{"formula": "gas-phase reaction of Ni(CO)3 with H2 giving the oxidative-addition product NiH2(CO)3", "xc": "PBE0-D3(BJ)//ωB97X-D3(BJ)", "remark": "the same calculation in ωB97M-V missed its lab check on activation energies", "enthalpy change at 298 K from the separated reactants to the singlet activated complex of step 2 of 2 [kJ/mol]": 141.7}
{"formula": "gas-phase oxygen transfer Ru(PhEt) + N2O → RuO(PhEt) + N2", "case": "PhEt: ethylbenzene", "xc": "ωB97M-V//ωB97X-D3(BJ) (ωB97X-V for some structures)", "remark": "this method missed its lab check on activation energies; a lower saddle may exist", "ΔHTS (T = 298 K, triplet, step 2/2, rel. to separated reactants) [kJ/mol]": -79.9}
{"formula": "gas-phase reaction of MoBr4 with H2 giving the oxidative-addition product MoH2Br4", "xc": "r2SCAN-D4//ωB97X-D3(BJ)", "remark": "the same calculation in ωB97M-V missed its lab check on activation energies; part of the path wasn't followed, so the barrier may be higher", "activation enthalpy ΔH‡ at 298 K relative to separated reactants (singlet pathway) [kJ/mol]": 154.6}
{"formula": "the gas-phase ligand exchange Cu(dmap)2 + BH3 → CuH(dmap) + BH2OCH(CH2N(CH3)2)(CH3)", "case": "dmap: 1-dimethylamino-2-propoxide", "xc": "ωB97M-V//ωB97X-D3(BJ)", "remark": "not checked against measurements", "transition-state enthalpy at 298 K (relative to the separated reactants, doublet path, step 2 of 2) [kJ/mol]": -63.3}
{"formula": "gas-phase ligand exchange Cu(iPr-amd) + AlCl3 → CuCl + Al(iPr-amd)Cl2", "case": "iPr-amd: N,N'-diisopropylacetamidinate", "xc": "ωB97M-V//ωB97X-D3(BJ)", "remark": "not checked against measurements", "enthalpy change at 298 K from the separated reactants to the singlet activated complex of step 2 of 2 [kJ/mol]": -233.8}
{"formula": "gas-phase silylation Rh(cod)Cp + SiH4 → Rh(SiH3)(cod) + CpH", "case": "cod: 1,5-cyclooctadiene", "xc": "PW6B95-D3(BJ)//ωB97X-D3(BJ)", "remark": "not checked against measurements; one step's saddle wasn't found in DFT", "enthalpy change at 298 K from the separated reactants to the singlet activated complex of step 2 of 2 [kJ/mol]": 134.7}
{"formula": "gas-phase ligand-exchange reaction RuCl4 + BH3 → RuHCl3 + BH2Cl", "xc": "ωB97M-V//ωB97X-D3(BJ)", "remark": "not checked against measurements; a ground state's spin is unsure", "enthalpy change at 298 K from the separated reactants to the singlet activated complex of step 2 of 2 [kJ/mol]": -94.6}
{"formula": "gas-phase ligand exchange CoCp(CO)2 + AlH3 → CoH(CO)2 + AlH2Cp", "xc": "ωB97M-V//ωB97X-D3(BJ)", "remark": "not checked against measurements; one step's saddle wasn't found in DFT", "enthalpy change at 298 K from the separated reactants to the singlet activated complex of step 2 of 2 [kJ/mol]": 5.0}